Crystal; System; Method; Smallest Cr–F Wiberg bond index (WBI); Largest Wiberg index of any bond between chromium and fluorine; Wiberg bond index (WBI) of the Cr–oxo bond
aqueous [CrO2F3]⁻; trigonal bipyramidal, singlet; ωB97M-V/SMD//B3LYP-D4 with no outer waters; 0.51; 0.53; 1.87